Simulation summary

When AlGaIn4As6 in Cm (+0.8% biaxial strain in the (001) plane) is calculated with DFT-PBEsol, the strain energy per atom is 1.153 meV/atom and the ⟨σ∥⟩ (tension positive) is 0.919 GPa.
We ran DFT-r2SCAN on NbP2 in C2/m (+2% biaxial strain in the (001) plane) and found that its strain energy per atom is 11.71 meV/atom and its ⟨σ∥⟩ (tension positive) is 5.471 GPa.
We ran PET-OMat-S (machine-learned potential) on Cu4AgCo3 in Cm (+3.38% shear strain between [100] and [010]) and found that its strain energy per atom is 1.671 meV/atom and its τ is 1.240 GPa.
When Na2AuGaF6 in C2/m (-0.5% biaxial strain in the (100) plane) is calculated with DFT-r2SCAN, the strain energy per atom is 0.312 meV/atom and the ⟨σ∥⟩ (tension positive) is -0.279 GPa.